DFT results

Crystal & Symmetry & Functional & Result \\
\hline
OsCaBaO$_6$ & P312, no. 149 & DFT (r2SCAN) & n(Ba 5p) per atom summed over filled states 5.9; occupied Ba 5p band center relative to the valence band maximum -10.32 eV; n(Os 5d) per atom summed over filled states 4.6; occupied Os 5d band center relative to the valence band maximum -5.34 eV; n(O 2p) per atom summed over filled states 4.9; occupied O 2p band center relative to the valence band maximum -1.89 eV \\
SnAgPdRh & F-43m, no. 216 & DFT (r2SCAN) & mean Bader charge on rhodium atoms -0.43 e; mean Bader charge on palladium atoms -0.35 e; mean Bader charge on silver atoms 0.06 e; mean Bader charge on tin atoms 0.72 e \\
Ru$_2$CuBa$_3$O$_9$ & C2/m, no. 12 & DFT (r2SCAN) & closest Ru–O contact distance 1.88 Å; closest Cu–O contact distance 1.99 Å; closest Ba–O contact distance 2.75 Å \\
La2InTe & Pmmm & r2SCAN+rVV10 & absorptive part ε$_2$ of the interband dielectric function averaged from 800 to 2500 nm 20 \\
Zn$_2$Pt$_9$Zr & P4/mmm, no. 123 & DFT (r2SCAN) & calculated band gap in the presence of spin-orbit coupling 0.00 eV \\
PtNb$_2$Ti & Ama2, no. 40 & DFT (r2SCAN) & 450 nm reflectance 63 %; 550 nm reflectance 67 %; 633 nm reflectance 67 %; 650 nm reflectance 67 % \\
NiSrBa$_3$ & Pm-3m, no. 221 & DFT (r2SCAN) & incompressibility 14 GPa \\
Mn$_2$VTi$_6$ & C2/m, no. 12 & DFT (r2SCAN) & product of resistivity and electron mean free path along the least favourable axis 50.3 ×10⁻¹⁶ Ω m² \\
ScFe8Al3 & P3m1 & DFT (r2SCAN) & average QTAIM atomic volume of Sc 10.3 Å3; average QTAIM atomic volume of Fe 14.4 Å3; average QTAIM atomic volume of Al 11.1 Å3 \\
MoTl$_2$RbBr$_8$ & P2/m, no. 10 & r2SCAN+U+rVV10 & electron effective mass along [100] 1.5 m₀; electron effective mass along [010] 2.0 m₀; effective mass of electrons along the ab-plane normal 2.2 m₀ \\
Ga$_2$Pt$_3$Mg$_3$ & P6$_3$/mcm, no. 193 & DFT (r2SCAN) & density of states at the Fermi level 0.29 per eV per atom \\
PuPdOTe$_2$ & P4/nmm, no. 129 & DFT (r2SCAN) & average QTAIM atomic volume of Pd 18.6 Å3; average QTAIM atomic volume of Pu 18.6 Å3; average QTAIM atomic volume of O 11.6 Å3; average QTAIM atomic volume of Te 31.1 Å3 \\
NiSrBaO$_4$ & I4mm, no. 107 & r2SCAN+U & mean Bader charge on barium atoms 1.54 e; mean Bader charge on strontium atoms 1.60 e; mean Bader charge on nickel atoms 1.46 e; mean Bader charge on oxygen atoms -1.15 e \\
SnGaRh$_2$La & P4/nmm, no. 129 & DFT (r2SCAN) & L* 78; a* value -5; yellowness (b*) 2; chroma C* 5 \\
AuCuRb$_2$F$_6$ & I4/mmm, no. 139 & r2SCAN shifted to the HSE06 gap & static index of refraction (electronic only) 1.93; high-frequency dielectric constant 3.72; 589 nm refractive index 2.19; optical anisotropy Δn in the long-wavelength limit 0.488; birefringence Δn at 589 nm 0.800; direct absorption onset at α = 1 μm⁻¹ 2.57 eV \\
Sn$_4$Ni$_{15}$Hf & P4/mmm, no. 123 & DFT (r2SCAN) & imaginary part of the interband dielectric function at 0.5 eV 44; imaginary part of the interband dielectric function at 0.75 eV 67; imaginary part of the interband dielectric function at 1 eV 70; imaginary part of the interband dielectric function at 1.25 eV 64; imaginary part of the interband dielectric function at 1.5 eV 43; imaginary part of the interband dielectric function at 2 eV 21 \\